First-principles data

Calculations on Ruddlesden-Popper Al₂La₂O₇Sr with r2SCAN + SOC yield a r2SCAN band gap with spin-orbit coupling of 3.32 eV. Calculations on MgP2 [Cmce] with r2SCAN + SOC yield a r2SCAN band gap with spin-orbit coupling of 0.98 eV.